| Formula | Method | Remark | q at E_F = E_VBM + E_g/2 [e] | Highest stable charge state [e] | Lowest stable charge state [e] |
|---|---|---|---|---|---|
| intralayer Pd interstitial in free-standing monolayer 2H-WSe₂ | dielectric-dependent range-separated hybrid r²SCAN | a charge is only barely stable | 0.00 | 2 | -2 |